First-principles data

crystal, system, theory, remark, result
a-SiO2 (4.1 OH/nm²), "(cyclopentadienyl)tris(dimethylamido)hafnium adsorbed on a full inhibitor layer of octylphosphonic acid (bound by OctPO3H2 + OH* → PC8H18O3* + H2O; 4.1 per nm²), less one molecule per cell,, lateral cell area: 1.45 nm²", optB88-vdW//r²SCAN+rVV10, not checked against measurements; one patch of a glass that a learned potential made; the reference layer relaxed to a lower form; the slab has a lower form, "adsorption energy of the intact molecule, negative when bound -1.18 eV"
clean TiN(100), "reaction [C7H8N]* + MoCl5 → Cl* + [C7H8N]MoCl4* at a full inhibitor layer of p-toluidine (bound by toluidine → C7H8N* + ½ H2; 5.6 per nm²), less one molecule per cell,, lateral cell area: 1.78 nm²", optB88-vdW//r²SCAN+rVV10, "not checked against measurements; the top may be a constrained point on the way into the layer; the top of the way in, as none of the reaction's own was located", energy of the transition state with respect to the separated reactants 0.81 eV
clean (0001) facet of Ru, "reaction C8H10N* + H2O → PhNMe2 + OH* at a full inhibitor layer of N,N-dimethylaniline (bound by PhNMe2 → C8H10N* + ½ H2; 1.9 per nm²), in-plane cell area 1.57 nm², pressure of the gas 10 Pa", transition-state theory on optB88-vdW//r²SCAN+rVV10, r2SCAN+rVV10 missed its lab check on layers' densities and losses; a higher saddle may lie on the way, "Arrhenius activation energy at 250 °C, relative to the adsorbed state 0.97 eV; log10 of the rate constant from the adsorbed state in s⁻¹ at 250 °C 1.0; log10 of the rate constant of the reverse reaction in s⁻¹ at 250 °C 2.0; log10 of the probability of reaction per gas-surface collision at 250 °C -10.4"
amorphous Si3N4 with 4.3 NH2 and 4.3 NH per nm², "reaction N-H* + Ru(acac)2(CO)2 → N-Ru(acac)(CO)2* + Hacac (Ru(acac)2(CO)2 = bis(acetylacetonato)dicarbonylruthenium), 2.33 nm² cell, gas at 10 Pa", transition-state theory on HSE06-D3(BJ)//r²SCAN+rVV10, not checked against measurements; its edge-sharing tetrahedra may be unusually reactive; one patch of a glass that a learned potential made; the slab has a lower form, "Ea,des of the gaseous product at 250 °C (Arrhenius) 0.92 eV; log10 k in s⁻¹ for the product desorption step at 250 °C 10.9"